Computed values

Calculations on interstitial B at the coincidence interface of RuAl(110) with N-terminated TiN(111) (one solute atom per 1.64 nm², matched at 13:21 surface cells, rotated by 11.3°, TiN strained by 1.7% and -1.2%) with r²SCAN (remark: not checked against measurements; an idealized interface, with no sites tried inside the TiN; the host has moments that may be an artifact) yield an interstitial-solute segregation energy to the TiN fracture surface from bulk RuAl (negative for favorable segregation) of -2.77 eV.